Crystal  Symmetry  System  Functional  Remark  Result
H/Si(100) at a coverage of 13.5 nm⁻² (substrate initially bare with p(2×2) buckled dimers)  -  recoil ejection of H from the surface, single trajectory, topmost H bonded to 1 surface Si atom and given 4.337 eV of kinetic energy along the outward normal, 1.18 nm² supercell, T = 0 K  r2SCAN molecular dynamics  -  H kinetic energy perpendicular to the surface at 1.93 fs 3.54 eV; H kinetic energy perpendicular to the surface at 4.19 fs 2.11 eV; H kinetic energy perpendicular to the surface at 7.17 fs 0.99 eV; H kinetic energy perpendicular to the surface at 11.07 fs 0.52 eV; H kinetic energy perpendicular to the surface at 17.61 fs 0.26 eV
amorphous In-Ga-O with In:Ga = 3:1  -  In atom (bonded to 6 O; 2.65 Å from the defect) at interstitial H (charge +1; as a hydroxyl; nearest metals In at 2.5 Å, In at 2.7 Å, In at 2.9 Å, In at 3.2 Å and In at 3.3 Å)  DFT (r2SCAN)  not checked against measurements; a learned potential made the glass; without the cell's charged background, about 0.2 eV higher per unit of positive charge; with the core hole its sign may differ  In 1s binding energy shift in the initial-state approximation, relative to the In mean in the pristine film 0.12 eV; initial-state indium 1s core-electron binding energy minus that of the same atom without the defect -0.05 eV
amorphous In-Ga-Zn-O (In:Ga:Zn = 4:1:1)  -  O atom (bonded to 2 In and 2 Zn; 2.94 Å from the defect) at an O vacancy with one H 4.1 Å away (charge -1; as H on metal; the missing O was bonded to 3 In and 1 Ga; the metals nearest to the vacant site are In at 1.6 Å, In at 1.7 Å, In at 2.5 Å, In at 3.3 Å and In at 3.4 Å)  LAK on r2SCAN geometries  such values missed their lab check; a learned potential made the glass; it may ionize in a larger cell; metals trap two of the electrons, and in HSE06 such forms are almost never as stable as charge +1  C_Q (e²qQ/h) of ¹⁷O -1.86 MHz
Zn(C2H5)Cl* → Zn(C2H5)* + Cl* on Co(0001)  -  -  rev-vdW-DF2  this method missed its lab check; no saddle, as the path falls straight to the products; a reactant or product has no intact minimum  peak energy of the proposed reaction pathway with respect to the gaseous reactant -1.06 eV
hydrolysis of the Ge-Ge bond in Ge(GeH3)(OH)F-GeH3 (a cluster model of germanium) in aqueous solution  -  pure water, 3 explicit water molecules added, via the associative pathway  r2SCAN-D4/SMD//B3LYP-D4  this method missed its lab check; in ωB97M-V/SMD it lies below a neighboring minimum, so is no barrier from that side  relative Gibbs free energy of TS1 (Ge-O bond forming and 2 H transfers, 25 °C, separated reactants set to zero) 50.3 kJ/mol; Gibbs energy ΔG of transition state 3 (hydrogen transfer step) with respect to infinitely separated reactants at 25 °C 112.7 kJ/mol
HfZrO4  Pc  Sr on Hf's site next to a vacancy of O, an ordered alloy, in its lowest form at each charge  hybrid DFT (HSE06)  not checked against measurements  (−1/0) CTL above the VBM 4.23 eV; rate of change with pressure of E_T − E_V for the (0/-1) level 2 meV/GPa; d[E_C − ε(0/-1)]/dP 9 meV/GPa
Ge dangling bond, two Ge and one Si backbonds, near the SiO2/Si0.25Ge0.75(001) interface with relaxed Si0.25Ge0.75  -  0.5 Å into the Si0.25Ge0.75 from interface 2, total charge 0, reaction: Ge• + HCl → Ge-Cl + H  LC-ωPBE  one path at one site in one model; the released atom ends up bonded, not free; an end point may not be fully relaxed; not checked against measurements  final-state energy on the reaction path, measured from the unreacted neutral dangling bond and isolated HCl -0.15 eV
monoclinic (P21/c) Hf0.5Zr0.5O2 with Ga on 3.12% and Sc on 3.12% of cation sites and compensating vacancies on 1.56% of O sites  -  no applied stress, one SQS realization with cell contents Hf15Zr15GaScO63  r2SCAN+rVV10  -  ε_r^S (static, mean) 18.5; lowest eigenvalue of the clamped static dielectric tensor 15.6; intermediate principal value of the clamped static dielectric tensor 19.5; highest principal static k value at fixed strain 20.5
α-cristobalite SiO2(101) with 4.9 NH2 per nm²  -  reaction N-H* + ZrCp(NMe2)3 → N-Zr(C5H5)(NMe2)2* + HNMe2 (first ligand exchange), 1.63 nm² cell  rev-vdW-DF2//r2SCAN+rVV10  not checked against measurements; the surface is metastable, as it has a lower form  reactant adsorption energy (negative if bound) -0.81 eV; energy of reaction ΔE_r (reactants and products both separated) -0.55 eV; reaction energy from separated reactants to separated products at the most favorable site found -0.65 eV; ΔE_rxn from separated reactants to products still adsorbed on the surface -0.80 eV; ΔE for desorption of the volatile product 0.25 eV
amorphous In-Ga-Zn oxide (In:Ga:Zn = 4:2:3)  -  O atom (bonded to 1 Ga and 3 Zn; 3.30 Å from the defect) at an O vacancy holding one H (charge -1; as H on metal; the missing O was bonded to 1 In, 1 Ga and 2 Zn; nearest metals Ga at 1.7 Å, Zn at 1.9 Å, Zn at 1.9 Å, In at 2.6 Å and Ga at 3.2 Å)  DFT (r2SCAN)  not checked against measurements; a learned potential made the glass; metals trap two of the electrons, and in HSE06 such forms are almost never as stable as charge +1; without the cell's charged background, about 0.2 eV higher per unit of positive charge; with the core hole its sign may differ  O 1s binding energy shift in the initial-state approximation, relative to the O mean in the pristine film 0.26 eV; initial-state oxygen 1s core-electron binding energy minus that of the same atom without the defect -0.22 eV
antimony telluride (Sb2Te3)  -  recoiling Sb atom, tetradymite, CN = 6 (Te), 140-atom cell, T = 0 K, r2SCAN+rVV10 cell parameters, knock-on direction ≈3° off [0001] and 53° off the line to a bonded neighbour, straight path missing the Te atom 4.8 Å ahead by 2.2 Å, E_PKA = 4.38 eV, single trajectory  r2SCAN molecular dynamics  an atom ends near the limit at which its site counts as vacant  number of Sb lattice sites left unoccupied 1; number of Te lattice sites left unoccupied 0.00
amorphous In-Zn-O with In:Zn = 5:1  -  O atom (neighbours In at 2.07 Å (which has 5 O), In at 2.07 Å (6 O), In at 2.26 Å (6 O), In at 2.48 Å (6 O); 2.74 Å from the defect) at an O vacancy (charge +2; the missing O was bonded to 1 In and 2 Zn; nearest metals In at 2.2 Å, Zn at 2.3 Å, Zn at 2.5 Å, In at 3.2 Å and In at 3.7 Å)  r2SCAN with a full core hole  such values missed their lab check; a learned potential made the glass  O K-edge XAS onset shift vs. the same atom in the defect-free structure -0.66 eV; O K-edge NEXAFS centroid shift referenced to the same atom without the defect -0.09 eV
nitrogen vacancy near the Si3N4/GaN(1-100) interface  -  2.5 Å from interface 2 on the amorphous Si3N4 side, site bound to 3 Si, Fermi energy at the GaN valence band edge, chemical potential from molecular N2  hybrid DFT (HSE06)  one site in one model; not checked against measurements  formation energy of the +2 charge state -1.34 eV; formation energy of the +1 charge state -0.59 eV; formation energy of the 0 charge state 2.50 eV; formation energy of the -1 charge state 6.26 eV
H3PO4-driven scission of the Ge–O bond of Ge(GeH3)2(OH)–OGeH3, a cluster model of native germanium oxide, in aqueous solution  -  3 additional explicit H₂O, etchant at 1 mol L⁻¹, associative reaction path  ωB97M-V/SMD//B3LYP-D4  this method missed its lab check  Gibbs free energy of the product complex relative to the separated reactants at 25 °C -2.1 kJ/mol
GaN(0001) surface with 3/4 ML OH and 1/4 ML H2O atop Ga, after substitution of Br for 5.7 OH per nm²  -  cell area 1.05 nm²  r2SCAN+rVV10  a rebuilt layer, which a real surface needn't reach; the polar slab has an unscreened field; the starting surface has a lower form  broken backbonds per supercell 6
amorphous Ga-Zn-O with Ga:Zn = 5:1  -  O atom (bonded to 3 Ga at 1.86 to 1.88 Å), pristine, quenched model 3  HSE06 on r2SCAN geometries  such values missed their lab check; a learned potential made the glass  C_Q (e²qQ/h) of ¹⁷O 5.38 MHz
ZnO(10-10)-supported Sn_4 (clean surface, wurtzite phase)  -  most stable configuration found, no reaction with the surface  DFT (PBEsol)  the same calculation in r2SCAN+rVV10 missed its lab check; rests on an intact structure that is metastable against reacting with the surface  E_b/n relative to isolated adatoms (positive = attractive) 0.78 eV; adatom detachment energy (one atom, final state an isolated adatom) 0.79 eV
amorphous In-Zn-O with In:Zn = 2:1  -  O atom (bonded to 2 In and 1 Zn; 2.77 Å from the defect) at interstitial H (charge -1; as a hydroxyl; nearest metals Zn at 2.4 Å, Zn at 2.5 Å, In at 2.7 Å, In at 2.8 Å and In at 3.0 Å)  DFT (r2SCAN)  not checked against measurements; a learned potential made the glass; metals trap two of the electrons, and in HSE06 such forms are almost never as stable as charge +1; includes a lasting rearrangement of the glass; without the cell's charged background, about 0.2 eV higher per unit of positive charge; with the core hole its sign may differ  O 1s binding energy shift in the initial-state approximation, relative to the O mean in the pristine film -0.18 eV; initial-state oxygen 1s core-electron binding energy minus that of the same atom without the defect -0.07 eV
gas-phase dissociative electron attachment e⁻ + CoCp(CO)(OH2) → CoCp(OH2)⁻ (rearranged) + CO  -  -  PBE0-D3(BJ)//ωB97X-D3(BJ)  not checked against measurements; a ground state's spin is unsure  E_th (thermochemical, 0 K) 0.29 eV
the reaction Si3H8* → SiH3SiH2* + SiH3* on Si-terminated Mo3Si(110) precovered with 3.7 PF3 per nm²  -  1.35 nm² cell  harmonic transition-state theory on rev-vdW-DF2  this method missed its lab check on clean surfaces' barriers; the layer rearranges into a higher form than its reference, and a lower one may exist  log10(k_f/s⁻¹) at 200 °C 2.4; log10(k_f/s⁻¹) at 300 °C 4.2; log10(k_f/s⁻¹) at 400 °C 5.4; base-10 logarithm of the per-site reverse rate constant in s⁻¹ at 300 °C and unit coverages -1.5; log10 γ (reaction probability per gas-phase collision with the surface, no blocking by the layer, 300 °C) -3.6
cubic Ru-Ti compound RuTi  Pm-3m  vacancy-mediated migration of Re, substitutional on the Ti site, paired with V_Ti  RPBE on r2SCAN geometries  the same calculation in r2SCAN missed its lab check; may not be converged with the cell's size  activation energy of diffusion at a fixed vacancy concentration 3.14 eV
interstitial Ni in amorphous In2O3  -  net charge -1, mean of per-cell minimum-energy sites  DFT (r2SCAN)  this method missed its lab check; a learned potential made the glass; charge or spin leaves the guest in some cells  nearest-neighbor distance of Ni 1.93 Å
breaking of the Si-O bond in a cluster model of SiO2, Si(OH)3-OSi(OH)3, on reaction with HF in the aqueous phase  -  2 additional explicit H₂O, etchant at 1 mol L⁻¹, associative reaction path  ωB97M-V/SMD//B3LYP-D4  this method missed its lab check; the change with temperature is unreliable  ΔG‡ at 80 °C (maximum rise in G from the reactants or any prior minimum) 68.6 kJ/mol; log10 of the reaction rate per bond in 1/s from the Eyring equation at 80 °C with 1 M etchant 2.7
bare rutile TiO2(110)  -  band of the Mo-O stretch of O bonded to Mo (one mode per cell) at the reacting site after the step MoO2Cl2 → MoO2Cl* + Cl*, simulation cell of 1.1 nm²  r2SCAN+rVV10  such values missed their lab check in r2SCAN+rVV10; the product may have lower forms  ω_harm 1038 cm⁻¹
adsorbed CH4 → adsorbed CH3 + adsorbed H on η2-CuAl(001) with Al/Cu termination, lattice axes labelled so that b < c < a  -  -  harmonic transition-state theory on optB88-vdW//rev-vdW-DF2  the same calculation in rev-vdW-DF2 missed its lab check on barriers  log10(k_f/s⁻¹) at 200 °C -3.8; log10(k_f/s⁻¹) at 300 °C -1.3; log10(k_f/s⁻¹) at 400 °C 0.4; base-10 logarithm of the per-site reverse rate constant in s⁻¹ at 300 °C and unit coverages -1.4; log10 of the reactive sticking probability at 300 °C -12.2
gas-phase ligand exchange TaH3Cp2 + AlH3 → TaH4Cp + AlH2Cp  -  -  transition-state theory with Eckart tunneling on r2SCAN-D4//ωB97X-D3(BJ)  not checked against measurements; in ωB97M-V at 300 °C it's limited by the products' separation, so only an upper bound; part of the path wasn't followed, so the barrier may be higher  log10 k at 100 °C (high-pressure limit, k in cm³ molecule⁻¹ s⁻¹) -30.8; log10 k at 200 °C (high-pressure limit, k in cm³ molecule⁻¹ s⁻¹) -25.5; log10 k at 300 °C (high-pressure limit, k in cm³ molecule⁻¹ s⁻¹) -22.0; log10 k at 400 °C (high-pressure limit, k in cm³ molecule⁻¹ s⁻¹) -19.6
ordinary Si-Si bond close to the interface of SiO2 with Si0.75Ge0.25(001) coherently strained to Si  -  1.6 Å into the Si0.75Ge0.25 from interface 1, total charge 0, reaction: Si-Si + H2S → Si-SH + H-Si  HISS + transition-state theory with a kT/h prefactor  one path at one site in one model; an end point may not be fully relaxed; more than one step, with one saddle converged; the reactants have a lower arrangement; not checked against measurements  log10 of the ZPE-corrected forward rate constant in s⁻¹ at 125 °C -15.3; log10 of the ZPE-corrected forward rate constant in s⁻¹ at 400 °C -3.5
monoclinic hafnium oxide  -  missing O atom complexed with a Sr-on-Hf substitution, charge +1, spin 1/2, on the O site with 3 Hf at a mean 2.08 Å, about C1 symmetry, nucleus: Hf with 7 O at 2.06 to 2.24 Å, 3.54 Å from the atom with the most spin  hybrid DFT (HSE06)  this charge is never the stable one  net unpaired spin inside the atomic Voronoi polyhedron -0.002 electrons; N_d↑ − N_d↓ in the atom's PAW sphere -0.002 electrons
amorphous Al2O3 with a surface fluorine density of 7.2 nm⁻²  -  F atom (bonded to C; one of 6 alike) of intact adsorbed hexafluoroacetylacetone (enol), coverage = 0.90/nm2  PBEsol ΔSCF on r2SCAN+rVV10 geometries  its lab check passed, but had no case like this; one small patch, and a learned potential made the glass; the surface is metastable, as it has a lower form  F 1s core-level binding energy (CLBE, from the surface's pre-adsorption vacuum level, aligned to one measured peak) 694.59 eV
8-formula-unit perovskite CaTiO3 cell containing 2 H in interstitial positions and 1 vacant Ca site  -  stress-free P1 cell, most stable ordering found, pseudocubic frame with a ≤ b ≤ c  DFT-LDA  not checked against measurements; the perovskite cell's tilts and polarity may come from its cation order  ⟨B–X–B⟩ angle (B = octahedral cation, X = bridging anion) 151.6 °; largest absolute difference between a cell angle and 90° 1.0 °
Si on Ga's site with added H near the interface of Al2O3 on GaN(0001)  -  6.1 Å into the GaN from interface 1, the Ga face, (0001), of GaN against Al2O3  DFT (r2SCAN)  one site in one model; not checked against measurements  E_b vs. free H atom (E_F = E_c of GaN, > 0 if bound) 0.91 eV
hexagonal lanthanum oxide  P-3m1  missing O atom complexed with a F-on-O substitution, lowest formation energy configuration for each q  DD-r2SCAN  the supercell may bias an open shell's anisotropy; not checked against measurements  formation energy shift per percent of tensile biaxial (001) strain, q = -1, at E_F = E_V -118 meV/%; rate of change of the formation energy with uniaxial-stress tensile strain along [100], q = -1, Fermi energy at the valence band edge, lowest value over orientations -32 meV/%; strain coefficient of the formation energy (tension positive) for uniaxial loading along [100] with free lateral relaxation, most positive over orientations, charge -1, Fermi level at E_V -4 meV/%